tetragonal Ag1 As1 Li2 S4 (I-42m) | HSE | calculated direct band gap: 3.042 eV | directionally averaged hole effective mass (harmonic mean): 1.239 m₀
AgIn, (100) film, about 13 Å thick (on the ordered crystal's own axes) | r²SCAN | density of states within about 0.2 eV of the Fermi energy: 0.368 states/eV per atom
monoclinic Co1 Ni1 Zr2 (P2<sub>1</sub>/m), (100) face, 9.8 Å film | GGA-PBEsol | density of states within about 0.2 eV of the Fermi energy: 0.909 states/eV per atom
tetragonal Al1 Si1 Sr1 Zn2 (I4mm), (100) face, 4.2 Å film | r²SCAN+D3(BJ) | surface energy per unit area: 1.13 J/m^2